Crystal	Symmetry	Method	Result
C14H6Cl2F4N6	P21/c	r2SCAN+rVV10	ΔEf -0.18 eV atom⁻¹
VHP2O7	P21	r2SCAN+U	mean atoms-in-molecules (AIM) basin volume for V 8.1 Å³; mean atoms-in-molecules (AIM) basin volume for H 1.7 Å³; mean atoms-in-molecules (AIM) basin volume for P 2.8 Å³; mean atoms-in-molecules (AIM) basin volume for O 15.8 Å³
Y3SnCN	P-3m1	r²SCAN	abs(CQ) for N 0.075 MHz; max. NQR freq. (N) 0.056 MHz
PaCo6Si4	P-6m2	r²SCAN	N(EF) including spin-orbit coupling 0.43 per eV per atom
Fr3LaF6	C2/m	r²SCAN	first-neighbor distance r(La–F) 2.33 Å; first-neighbor distance r(Fr–F) 2.99 Å
FeRhGa2	P4/mmm	r²SCAN	B0 158 GPa
InHfS2	R-3m	r²SCAN	barycentre of the filled part of the S 3p band referenced to the Fermi energy -4.34 eV
Zr3TiRh2	P4/mmm	r²SCAN	zirconium 4d density of states at the Fermi energy per eV per zirconium atom 0.74; titanium 3d density of states at the Fermi energy per eV per titanium atom 0.72; rhodium 4d density of states at the Fermi energy per eV per rhodium atom 0.39